First-principles data

## OH/H-terminated Si(100)-(2×1) (one of each per dimer, all OH on the same side of the dimer row), band of the bend of OH bonded to Si (mixed with the Si-O stretch of OH bonded to Si; motion of the slab's own bonds; one mode per cell) at the reacting site after the step O-H* + O-MoO2Cl* → (O)2MoO2* + HCl (earlier: MoO2Cl2 binds at O-H and loses Cl as HCl), 1.2 nm² cell
DFT (PBEsol) results
remark: not checked against measurements; the product may have lower forms
IR intensity per cell with the field normal to the surface: 8.4 km/mol